According to r²SCAN+rVV10, a (1 1 -1) slab of monoclinic zirconium titanate (ZrTiO4) (P2/c) has a surface energy per unit area of 0.89 J/m². At the DFT (r2SCAN) level, tetragonal P8Sn5Zn2 (P-42m) shows a bulk modulus of 57 GPa. According to DFT (r2SCAN), tetragonal CoSnW2 (I4/mmm) has a rigidity modulus of 70 GPa and an elastic modulus (E) of 181 GPa. According to r²SCAN+rVV10, orthorhombic AsGeSe (Pnna) has a ΔE_f of -0.20 eV per atom. At the hybrid DFT (HSE06) level, tetragonal Be8C5Mg2 (I4/mmm) shows a calculated energy band gap of 1.92 eV. According to DFT (r2SCAN), the (11-20) surface of β-AgI (P63mc) has a surface energy per unit area of 0.10 J/m². According to DFT (r2SCAN), tetragonal GaO10Ti4Tl (I4/m) has a density of 5.41 g/cm^3, a formation energy ΔE_cp relative to the most competing phases of 11 meV per atom and a cohesive energy of 6.15 eV per atom. At the r²SCAN+rVV10 level, tetragonal AsGaGe2 (I-42d) shows a bulk modulus of 68 GPa. According to hybrid DFT (HSE06), tetragonal Ba2HfO8Sc2Sr2Te2Zn (I-4m2) has a calculated smallest direct gap of 3.07 eV and a calculated fundamental gap including spin–orbit effects of 2.80 eV. According to r²SCAN+rVV10, triclinic In6Ni12TaTe12 (0 1 0) (P-1) (spin polarisation off) has a WF of 5.06 eV. According to PBE0, orthorhombic AlBaO5SrY (Ima2) has a magnetization M of 0.00 μ_B/atom. According to r²SCANh, orthorhombic As8Ga32NP23 (C222) has a calculated energy band gap of 1.90 eV. At the hybrid DFT (HSE06) level, Ba2Bi2O7 (Imma) shows a calculated energy band gap of 1.48 eV. At the DFT (r2SCAN) level, L11 AgPt (R-3m) shows a ΔE_f of -0.08 eV per atom. At the the study of doping limits (r²SCAN, against HSE06's band edges) level, chalcopyrite magnesium germanium arsenide shows an n-type Fermi-level limit below E_C of 0.10 eV and a p-type Fermi level limit above E_v of 0.15 eV. According to r²SCAN+rVV10, monoclinic As24Si20Sn (C2/m) has a volume of 22.9 Å3/atom. At the DFT (r2SCAN) level, Ac3Cu4Si4 (Immm) shows a volume of 20.9 Å3/atom. At the DFT (r2SCAN) level, orthorhombic GaLi7N6Zn4 (C222) shows a ΔE_f of -0.47 eV per atom. At the DFT (r2SCAN) level, orthorhombic Pd5Sn (Cmmm) shows a rigidity modulus of 49 GPa and an elastic modulus (E) of 134 GPa. According to r²SCAN+rVV10, diyttrium carbide electride has a sliding energy barrier of 8.90 meV Å⁻² and an interlayer slip barrier (harder-to-shear interface if there are two) of 8.90 meV Å⁻². At the DFT (r2SCAN) level, Mn3FeCo4Sb2 (I4/mmm) (remark: the magnetic order is undecided) shows a maximum magnetic moment on an individual atom of 3.79 μB, a J_s of 0.00 T, a magnitude of the spin polarisation P at the Fermi energy of 0.00 % and a FM stabilisation energy against the most favourable competing order of -3 meV per magnetic atom. According to HSE06+D3, orthorhombic ClF2Sc (Cmcm) has a ΔE_f of -3.54 eV per atom. At the DFT (r2SCAN) level, Hf2ZrW2C5 (R-3m) shows a volume of 11.5 Å3/atom. According to r²SCAN+rVV10, monoclinic Sb4Se5Te (P2_1/c) (elements: metals) has an energy cost of the most favourable interchange of two atoms of different species of 1.41 eV. According to DFT (r2SCAN), Sc3GeS2 (Immm) has a magnetization M of 0.00 μ_B/atom. According to DFT (r2SCAN), YAlB2O6 (C2/c) has a rigidity modulus of 144 GPa and an elastic modulus (E) of 355 GPa. According to r²SCAN+U, Mg4InV3P16O48 (P-1) (remark: the magnetic order is undecided) has a maximum magnetic moment on an individual atom of 2.28 μB, a J_s of 0.05 T and a FM stabilisation energy against the most favourable competing order of -2 meV per magnetic atom. According to DFT (r2SCAN), the (331) surface of Bi2Ge2O7 (Fd-3m) (remark: may be polar) has a surface energy per unit area of 0.71 J/m². According to DFT (r2SCAN), CeNiCu (Pnma) has a maximum magnetic moment on an individual atom of 0.46 μB, a J_s of 0.13 T, a magnitude of the spin polarisation P at the Fermi energy of 28 % and a FM stabilisation energy against the most favourable competing order of 5.9 meV per magnetic atom. According to r²SCAN+rVV10, monoclinic C4IrLa3 (1 1 1) (C2/m) has a surface energy per unit area of 1.05 J/m². According to r²SCAN+rVV10, orthorhombic Sc4Se2Te (Cmcm) has a density of 5.02 g/cm^3, a formation energy ΔE_cp relative to the most competing phases of 74 meV per atom, a cohesive energy of 4.94 eV per atom and a total DOS at the Fermi energy of 0.50 per eV per atom. At the hybrid DFT (HSE06) level, CsNbWO5F2 (Pmn21) shows a calculated energy band gap of 3.32 eV.